DFT results

## hexagonal Ru(101̄0) contact to rhombohedral CuFeO₂(112̄0)
r2SCAN+rVV10 with HSE06 band edges results
remark: this method failed a lab check: a barrier's change between two metals on one substrate
n-type Schottky barrier: 0.68 eV
p-type Schottky barrier: 1.04 eV

## antifluorite Ir₂P(110) contact to rhombohedral NaInSe₂(101̄4)
r2SCAN+rVV10 with HSE06 band edges results
remark: this method failed a lab check: a barrier's change between two metals on one substrate
n-type Schottky barrier: 0.05 eV
p-type Schottky barrier: 1.73 eV

## ZrB12 on GaN(0001)
r2SCAN with HSE06 band edges results
remark: this method failed its lab check
n-type Schottky barrier: 1.50 eV
p-type Schottky barrier: 1.66 eV

## Hf₀.₆Ta₀.₄O₂.₂ on Ga₂AsP
r2SCAN with hybrid band edges results
remark: a learned potential made the glass; this method failed its lab check
conduction band discontinuity (insulator relative to the semiconductor): 1.275 eV
valence band discontinuity (hole barrier): 2.821 eV